Crystal & Functional & Remark & Result \\
\hline
single magnesium adatom at the B-type step edge, with its triangular microfacet, on hafnium (0001) & RPBE & the same calculation in r2SCAN+rVV10 missed its lab check on barriers; the program warned about an electronic state & E$_{a}$ for hopping along the step foot 0.284 eV; energy barrier for an adatom at the upper step edge to hop down to the lower terrace 0.708 eV; ΔE$_{ES}$ for the hopping mechanism, E$_{TS}$(descent) − E$_{TS}$(terrace) 0.614 eV \\
isolated Al adatom at an Ti-alloyed B-type step edge on Al(111) (Ti in alternate edge sites) & RPBE & the same calculation in r2SCAN+rVV10 missed its lab check on barriers; the slab's magnetism may be an artefact; the added element's arrangement is assumed & E$_{a}$ for hopping along the step foot 0.344 eV; energy barrier for an adatom at the upper step edge to hop down to the lower terrace 0.320 eV; energy barrier for an adatom at the upper step edge to descend by exchange with a step-edge atom 0.001 eV \\